First-principles data

| crystal | space group | case | functional | root-mean-square displacement of atoms from their ideal lattice positions [Å] | ε_max, largest principal strain against the volume-matched perfect crystal, in any cell, ±2 pp [%] |
|---|---|---|---|---|---|
| Ru | P63/mmc | randomly placed Sb atoms on Ru sites, 3.1 per 100 lattice sites | DFT-PBEsol | 0.05 | 0.3 |
| TiSi2 | Fddd | random distribution of In on the Si sublattice, 11.9 defects per 100 lattice sites, i.e. 18% of the Si sublattice | DFT-PBEsol | 0.14 | 0.5 |
| CoAl | Pm-3m | random distribution of Al on the Co sublattice, 11.8 per 100 lattice sites, i.e. 24% of the Co sublattice, ferromagnetic initialization | DFT-PBEsol | 0.14 | 1.1 |
| Mo | Im-3m | randomly placed Ag atoms on Mo sites, 6.0 per 100 lattice sites | DFT-PBEsol | 0.05 | 0.2 |